DFT results

[HSE06-D3(BJ)//r2SCAN+rVV10] AlN(0001) with every outermost Al atom capped, 75% by NH₂ and 25% by NH₃, reaction N-H* + Hf(OiPr)4 → N-Hf(OiPr)3* + iPrOH (Hf(OiPr)4 = tetraisopropoxohafnium), surface cell area 1.00 nm² (remark: r2SCAN+rVV10 missed its lab check on barriers; a lower path may exist; crowded by its periodic images; the polar slab has an unscreened field): activation energy from the adsorbed state = 0.95 eV, TS energy relative to separated reactants = -0.48 eV
[r2SCAN ΔSCF on r2SCAN+rVV10 geometries] (2×2)-O/Ru(0001) (0.25 ML, hcp hollow), C atom (bonded to H, 2 C and Ru; one of 5 alike) of intact adsorbed (2,4-dimethylpentadienyl)(ethylcyclopentadienyl)ruthenium, coverage 0.99 × 10¹⁴ cm⁻² (remark: not checked against measurements): core-level C 1s binding-energy shift (relative to C bonded to H, 2 C and Ru in gaseous Ru(EtCp)(dmpd), 1.43, 1.43 and 2.18 Å from its heavy neighbours, after adding the adsorbate-free surface's work function) = 0.33 eV, initial-state part of the C 1s shift (relative to C bonded to H, 2 C and Ru in gaseous Ru(EtCp)(dmpd), 1.43, 1.43 and 2.18 Å from its heavy neighbours, after adding the adsorbate-free surface's work function) = 1.86 eV, final-state (screening) part of the C 1s shift (relative to C bonded to H, 2 C and Ru in gaseous Ru(EtCp)(dmpd), 1.43, 1.43 and 2.18 Å from its heavy neighbours, after adding the adsorbate-free surface's work function) = -1.53 eV
[LAK on r2SCAN geometries] amorphous In-Ga-Zn-O (In:Ga:Zn = 1:3:6), O atom (neighbours Zn at 1.93 Å (which has 3 O), Zn at 1.97 Å (4 O), Zn at 2.02 Å (4 O), Zn at 2.16 Å (4 O); 5.0 Å from the defect) at an O vacancy holding one H (charge 0; as H on metal; the missing O was bonded to 1 Ga and 3 Zn; nearest metals Ga at 1.8 Å, Zn at 2.0 Å, Zn at 2.0 Å, Zn at 2.6 Å and In at 3.3 Å) (remark: a learned potential made the glass; this form is never the stable one in HSE06): atomic s spin population ρ_s in the PAW sphere = 0.007 electrons, p-projected spin density integrated over the atomic PAW sphere = 0.064 electrons
[RPBE on rescaled rev-vdW-DF2 geometries] P in place of one Al atom 5.4 Å below the Al-terminated Al3Ti(110) surface (remark: the same calculation in rev-vdW-DF2 missed its lab check on pure metals): ΔE for host + PH₃(g) → host with P in place of one Al + 3/2 H₂(g) + Al(s) = -0.06 eV
[r2SCAN] (213) twin interface in C11b-type MoSi₂ (remark: not checked against measurements): work of separation = 3.96 J m-2
[transition-state theory with Eckart tunneling on r2SCAN-D4//ωB97X-D3(BJ)] gas-phase reaction Ru(chd)(CO)2 + HOSiH2OSiH2OH → RuH(OSiH2OSiH2OH)(chd)(CO)2, second reactant: a molecular model of a pair of neighbouring silanols; surface modeled: silica; chd: 1,3-cyclohexadiene (remark: not checked against measurements; a proton relay through the neighboring OH wasn't searched, and can be far lower): log₁₀ of the rate coefficient in cm³ molecule⁻¹ s⁻¹ at 100 °C in the high-pressure limit = -25.1, log₁₀ of the rate coefficient in cm³ molecule⁻¹ s⁻¹ at 200 °C in the high-pressure limit = -23.4, log₁₀ of the rate coefficient in cm³ molecule⁻¹ s⁻¹ at 300 °C in the high-pressure limit = -22.2, log₁₀ of the rate coefficient in cm³ molecule⁻¹ s⁻¹ at 400 °C in the high-pressure limit = -21.4
[transition-state theory on PBE0-D3(BJ) on r2SCAN+rVV10 geometries] amorphous Si4O5N2, one H2O molecule (remark: not checked against measurements; a learned potential made the glass; may hold only below about 10^2 Pa; for the intact gas, which may also react with the glass; uncertain by an order of magnitude or more; a real film may be far more permeable; in some cells a lower path may be missing, or the top is approximate, as no saddle converged): log10 of the permeability coefficient in mol/(m·s·Pa) at infinite dilution and 25 °C, median over 5 simulation cells = -30.3
[transition-state theory on r2SCAN+rVV10] amorphous Al₂O₃ with 7.2×10¹⁴ OH/cm², Mo(CO)6 adsorbed on a full inhibitor layer of (dimethylamino)trimethylsilane (bound by SiMe3(NMe2) + H* → SiC3H9* + C2H7N; 2.7 per nm²), less one molecule per cell,, surface cell area 1.11 nm² (remark: not checked against measurements; one patch of a glass that a learned potential made; the slab has a lower form; with estimated vibrations): Arrhenius E_des for intact molecular desorption at 250 °C = 0.58 eV, log10(ν_des / s⁻¹) for desorption of the intact molecule at 250 °C = 16.4, log10(k_des/s⁻¹) for molecular desorption at 150 °C = 9.5, log10(k_des/s⁻¹) for molecular desorption at 250 °C = 10.9, log10(k_des/s⁻¹) for molecular desorption at 350 °C = 11.7
[r2SCAN+rVV10] Y-doped wurtzite Al₀.₆₇Sc₀.₃₃N with Y on 16.7% of cation sites, film orientation (0001), -3% biaxial strain, single quasi-random Al₂₄Sc₁₆Y₈N₄₈ supercell, mono-domain (remark: not checked against measurements): elastic constant C11 = 262 GPa, elastic constant C12 = 156 GPa, elastic constant C13 = 134 GPa, elastic constant C33 = 217 GPa, elastic constant C44 = 69 GPa
[CCSD(T)//ωB97X-D3(BJ)] electron-induced heterolytic cleavage SnFI₂ → SnFI⁺ + I⁻ in the gas phase (remark: not checked against measurements): thermochemical threshold at 0 K = 7.00 eV
[LAK on r2SCAN geometries] amorphous Ga₂O₃, O atom (neighbours Ga at 1.87 Å (which has 4 O), Ga at 1.89 Å (5 O), Ga at 1.89 Å (4 O); 3.48 Å from the defect) at an O vacancy holding two H (charge 0; as two H on metals; the missing O was bonded to 3 Ga; nearest metals Ga at 1.6 Å, Ga at 1.8 Å, Ga at 2.7 Å, Ga at 2.8 Å and Ga at 3.4 Å) (remark: such values missed their lab check; a learned potential made the glass): ¹⁷O quadrupole coupling constant (C_Q) = 6.13 MHz, quadrupolar asymmetry parameter η_Q = 0.31
[LDA] wurtzite AlN with Mg on 16.7% of the cation sites and Zr on 16.7% of the cation sites, (0001) film at +1% biaxial strain, one quasi-random Al32Mg8Zr8N48 cell (remark: not checked against measurements): v_L along c at constant D = 8.32 km s⁻¹
[r2SCAN] TiSi2 in Fddd, Pd on Si's site, with a the shortest axis and c the longest (remark: not checked against measurements): relative formation energy of Pd (most stable site = 0) under extreme Ti-rich conditions, at which a native defect forms at no energy cost = 0.00 eV, relative formation energy of Pd (most stable site = 0) under extreme Si-rich conditions, at which a native defect forms at no energy cost = 4.20 eV, relative formation energy of Pd (most stable site = 0) at chemical potentials midway between the two limits = 1.46 eV
[RPBE on r2SCAN+rVV10 geometries] one Li atom on free-standing monolayer h-BN with a four-atom hole (one N and its three neighbours) whose 6 rim atoms are replaced by O (remark: the same calculation in r2SCAN+rVV10 missed its lab check): E_bind at the most favourable binding site, free-atom reference, positive when bound = 0.70 eV, energy relative to an adatom on the pristine sheet at its deepest site = -0.76 eV
[r2SCAN + a Boltzmann size-effect model] LuGe2 in Cmcm, (001) top surface, current along [100], single crystal with fully diffuse surfaces (remark: not checked against measurements; its bulk resistivity comes from a calculation that missed its lab check): square-wire resistivity at 295 K and 5 nm linewidth = 47.9 μΩ·cm, square-wire resistivity at 295 K and 10 nm linewidth = 34.2 μΩ·cm, square-wire resistivity at 295 K and 20 nm linewidth = 27.7 μΩ·cm
[PBE0-D3(BJ)] the gas-phase reaction Ge(OEt)4 + H2S → Ge(OEt)3(SH) + EtOH: transition-state imaginary wavenumber (magnitude) = 813 1/cm, breaking S-H bond length in the transition state = 1.627 angstrom, breaking Ge-O bond length in the transition state = 1.883 angstrom, d(O-H) of the forming bond in the transition state = 1.202 angstrom, d(Ge-S) of the forming bond in the transition state = 2.731 angstrom
[harmonic transition-state theory on optB88-vdW//rev-vdW-DF2] the reaction CH3C(C)NH2* → CH2C(C)NH2* + H* on Co(0001) (remark: the same calculation in rev-vdW-DF2 missed its lab check on barriers; the program warned about an electronic state): log10(k_f/s⁻¹) at 200 °C = 2.3, log10(k_f/s⁻¹) at 300 °C = 4.1, log10(k_f/s⁻¹) at 400 °C = 5.4, log10 k_b (s⁻¹ per site, unit coverages) at 300 °C = 4.5
[PBEsol] fcc Cu Σ5 (740)/(810)[001] ATGB (remark: the same calculation in r2SCAN missed its lab check): GB energy = 1.064 J m-2
[HSE06 on r2SCAN+rVV10 geometries] ZrO₂ in the tetragonal P42/nmc structure with Al replacing 3.12% of the cations and F replacing 1.56% of the anions, 0 GPa, Zr₃₁AlO₆₃F quasirandom supercell, single configuration (remark: the same calculation in r2SCAN+rVV10 missed its lab check): ΔE relative to the polar Pca2_1 phase = 21.8 meV per formula unit
[HSE06] TaCr2 in P63/mmc, r2SCAN structure: ballistic conductance per unit area across the (0001) plane = 0.650 ×10¹⁵ S/m², ballistic conductance per unit area across the (10-10) plane = 0.526 ×10¹⁵ S/m², ballistic conductance per unit area across the (11-20) plane = 0.538 ×10¹⁵ S/m², ballistic conductance per unit area across the (10-11) plane = 0.552 ×10¹⁵ S/m²
[r2SCAN+rVV10] polar orthorhombic HfO₂ (Pca2_1) (100) surface, polar axis c, with water at a chemical potential of -1.5 eV from a free molecule's energy at 0 K, lowest termination found (remark: not checked against measurements): water coverage = 4.0 H2O per nm²
[PBEsol on HSE06 geometries] elemental silicon, V_Si-Fᵢ, charge 0, spin 1/2, about Cs symmetry, nucleus: Si with 4 Si at 2.36 Å, 5.85 Å from the atom with the most spin, mean of 2 alike: net spin within the atom's Voronoi cell = 0.018 electrons
[a collision-limit estimate on PBE0-D3(BJ)] the gas-phase reaction WCl4(NMe2)2 → WCl3(NMe2)2 + Cl (remark: not checked against measurements): log10 of an upper bound on the high-pressure rate constant in s⁻¹ at 200 °C = -10.1, log10 of an upper bound on the high-pressure rate constant in s⁻¹ at 300 °C = -5.4, log10 of an upper bound on the high-pressure rate constant in s⁻¹ at 400 °C = -2.0
[ωB97M-V/C-PCM//B3LYP-D4] the aqueous oxidation of the Si-H bond of Si-H at a corner of a ten-atom cage cut from silicon and capped with H, as on a (111) face (a cluster model of silicon) by H2O2, 3 further explicit waters, etchant at 1 mol/L, multistep oxidation (remark: this method missed its lab check): complexation free energy at 25 °C (reactant complex minus separated reactants) = 36.8 kJ/mol, ΔG_IM relative to the sum of the isolated reactants (adduct intermediate, T = 25 °C) = 117.0 kJ/mol, Gibbs free energy of TS2 (H–O bond formation, Si–H and O–O bond cleavage) relative to the separated reactants at 25 °C = 150.4 kJ/mol, Gibbs free energy of the product complex relative to the separated reactants at 25 °C = -378.0 kJ/mol
[r2SCAN] interfacial Co in the Rh(111)/N-TiN(111) coincidence interface (N-terminated TiN), solute coverage 1 atom per 1.00 nm², 16:13 coincidence cell, 13.9° rotation, TiN strained -0.4% and -0.4% (remark: this method missed its lab check; an idealized interface, with no sites tried inside the TiN; the host has moments that may be an artifact): solute-induced change in the work of separation per solute atom in the Rice-Wang model, solute on the TiN side after fracture (negative = embrittling) = -0.36 eV, ΔW_sep (solute on the TiN fracture surface) = -0.06 J m-2
[r2SCAN+rVV10] tetragonal (P42/nmc) HfO2 with Mn on 3.12% of the cation sites and compensating vacancies on 1.56% of the O sites, stress-free, one quasi-random Hf31MnO63 cell: mean Bader charge on Mn atoms = 1.51 e, mean Bader charge on Hf atoms = 2.74 e, mean Bader charge on O atoms = -1.37 e
[r2SCAN with half a core hole] amorphous In-Zn oxide (In:Zn = 1:3), O atom (of a hydroxyl; neighbours Zn at 1.97 Å (which has 4 O), Zn at 2.07 Å (4 O), Zn at 2.15 Å (4 O); H at 1.006 Å; 1.01 Å from the defect) at interstitial H (charge +1; as a hydroxyl; nearest metals Zn at 2.4 Å, Zn at 2.5 Å, Zn at 2.6 Å, In at 2.7 Å and Zn at 2.8 Å), 1 eV broadening, energy scale calibrated to ZnO's measured peak (remark: such values missed their lab check; a learned potential made the glass; includes a lasting rearrangement of the glass): oxygen K-edge XAS onset (0.25 Mb cross-section threshold) = 533.41 eV, center of gravity of the O K-edge absorption from 528 to 548 eV = 539.98 eV, photon energy hν of the single maximum in the O K-edge photoabsorption cross-section = 539.8 eV
[r2SCAN+rVV10 on rescaled rev-vdW-DF2 geometries] Al in place of one Ni atom in the top plane of the Ni-terminated δ-Ni2Si(100) surface, axes b < a < c (remark: the same calculation in rev-vdW-DF2 missed its lab check on pure metals): solute segregation energy (zero at the corresponding site 4.4 Å deep, negative where this site is more stable) = -1.03 eV
[scalar-relativistic ωB97M-V] Na + Cr system (two neutral atoms in free space), classical trajectories on the repulsive branch of the lowest potential curve found, at the stated c.m. energy (remark: not checked against measurements): MTCS at 100 eV = 2.85 Å², MTCS at 300 eV = 1.51 Å², MTCS at 1000 eV = 0.693 Å², MTCS at 3000 eV = 0.313 Å²
[r2SCAN+rVV10] acetic acid adsorbed on fluorinated monoclinic ZrO2(-111), with 18.0 F per nm², adsorbed without dissociation, 0.75/nm² (remark: the surface is metastable, as it has a lower form; a bond of the surface opens): net QTAIM charge of the adsorbate = 0.10 e, VL shift upon adsorption = -0.73 eV
[TASK on r2SCAN+rVV10 geometries] 2H-stacked WS₂ (P63/mmc) in which phosphorus substitutes for 1% of the sulfur atoms (impurity density 3.7×10²⁰ cm⁻³), neutral dopants periodically arranged in the layered bulk, cell fixed to the undoped r2SCAN+rVV10 one, spin-orbit interaction omitted (remark: not checked against measurements): ε_v − ε_F for the undoped host with a jellium background at matched hole concentration = 0.279 eV
[harmonic transition-state theory on r2SCAN+rVV10//rev-vdW-DF2] the reaction AlBr2* → AlBr* + Br* on W(110) (remark: the same calculation in rev-vdW-DF2 missed its lab check on barriers; the barrier may be far too high, as the path may not begin at the reactant's lowest pose; the path may not begin at the reactant's pose; the saddle is mainly another motion than the bond's breaking): log10 k_b (s⁻¹ per site, unit coverages) at 300 °C = 4.5